First-principles data

Crystal & Space group & Case & Method & Result \\
\hline
NbW2MoS8 & Pmm2 & +2% biaxial strain in the (010) plane & PBE+D3(BJ) & maximum distance from Mo to its first-shell neighbors 2.434 Å; out-of-plane strain ε$_⊥$ for the (010) orientation -0.484 % \\
TiLuSeO$_6$ & P312 & - & DFT (PBE) & average volume per atom 11.9 Å3/atom \\